| Formula | Symmetry | System | Method | Remark | Mean atomic volume [A^3/atom] |
|---|---|---|---|---|---|
| CI4 | I-42m | uniaxial [110] strain of +0.8% | rev-vdW-DF2 | - | 36.1 |
| Ta2Mn3Al | Cmmm | - | r²SCAN | doubtful: the run may have ended in a false, metastable or unconverged electronic or spin state | 14.5 |